DFT results

Within r2SCAN meta-GGA, Zr2Mn3Al (P6_3/mmc) is found to have a B_0 of 90 GPa. Within HSE06 hybrid DFT, Ca2IrInC (P4/mmm) is found to have a calculated energy band gap of 0.00 eV. Ca3AgAu2 (P4/mmm) was studied in r2SCAN meta-GGA, where its interband part of Im ε(ω) at a photon energy of 0.5 eV equals 12, its interband part of Im ε(ω) at a photon energy of 0.75 eV equals 4.5, its interband part of Im ε(ω) at a photon energy of 1 eV equals 3.2, its interband part of Im ε(ω) at a photon energy of 1.25 eV equals 3.4, its interband part of Im ε(ω) at a photon energy of 1.5 eV equals 3.2 and its interband part of Im ε(ω) at a photon energy of 2 eV equals 6.5. Within r2SCAN meta-GGA, PdAu5Zn4 (P4/mmm) is found to have a mean Bader basin volume V_Bader of Pd of 15.6 Å3, a mean Bader basin volume V_Bader of Au of 19.4 Å3 and a mean Bader basin volume V_Bader of Zn of 11.1 Å3. ScZr2FeCu2Al3 (Amm2) was studied in r2SCAN meta-GGA, where its scandium electric field gradient (V_zz) equals -3.03 ×10²¹ V/m², its asymmetry parameter η of the Sc EFG tensor equals 0.17, its Sc quadrupolar coupling constant C_Q (absolute value) equals 16.1 MHz, its frequency of the uppermost Sc NQR line equals 3.44 MHz, its zirconium electric field gradient (V_zz) equals -4.67 ×10²¹ V/m² and its asymmetry parameter η of the Zr EFG tensor equals 0.06. Within r2SCAN+rVV10, In(NH3)F3 (Aem2) is found to have an electron effective mass of 0.54 m_0. Within r2SCAN meta-GGA, BaRh4As2 (P4_2/mnm) is found to have a DOS(E_F) of 0.69 per eV per atom. Within r2SCAN meta-GGA, SrIrO3 (P-1) is found to have a mean Bader basin volume V_Bader of Sr of 15.6 Å3, a mean Bader basin volume V_Bader of Ir of 12.2 Å3 and a mean Bader basin volume V_Bader of O of 11.8 Å3. Sr3PtAu (Cmmm) was studied in r2SCAN meta-GGA, where its L* equals 78, its a* equals -6, its b* value equals 29 and its CIE 1976 a,b chroma equals 30. Within r2SCAN meta-GGA, LaRhPd2Ga4 (R-3m) is found to have a width of the hyperbolic region of 0.00 eV and a mean interband ε″ (800–2500 nm) of 35. Within r2SCAN meta-GGA, SrIr2P2 (C2/c) is found to have a Fermi-level density of states g(E_F) in the presence of SOC of 0.25 per eV per atom. Na4PoSe (P4/mmm) was studied in r2SCAN shifted to the HSE06 gap + spin-orbit coupling, where its n(E ⊥ c) at 589 nm equals 2.27 and its refractive index along the c axis at 589 nm equals 2.39. Within r2SCAN meta-GGA, Na2Fe2OSe2 (I4/mmm) is found to have a m_h (∥ ab) of 3.7 m_0. C14H15F6IrO (P-1) was studied in r2SCAN+rVV10, where its formation energy relative to the convex hull equals 237 meV atom⁻¹, its E_coh per atom equals 4.75 eV per atom, its density equals 2.33 g/cc and its E_form (SOC) equals -0.463 eV per atom. La2Pd3Zn4Al (P-4m2) was studied in r2SCAN meta-GGA, where its plasma frequency ω_p equals 4.25 eV, its rms Fermi velocity ⟨v_F²⟩^(1/2) equals 4.98 ×10⁵ m/s, its product of electrical resistivity ρ and carrier mean free path λ equals 14.7 ×10⁻¹⁶ Ω m², its minimum plasma energy ħω_p equals 2.93 eV, its max. plasma freq. equals 4.77 eV and its ρλ product along the best axis equals 11.7 ×10⁻¹⁶ Ω m². Ca2Pd3PtGe4 (P-4m2) was studied in r2SCAN meta-GGA, where its ħω_p (intraband, unscreened) equals 5.15 eV, its lowest principal unscreened plasma frequency equals 3.16 eV, its first (lowest) plasmon energy equals 14.22 eV, its plasmonic quality factor −ε_1/ε_2 at 633 nm equals 1.0, its solar absorptivity of the opaque material equals 31 % and its T_lum (film thickness 10 nm) equals 42 %.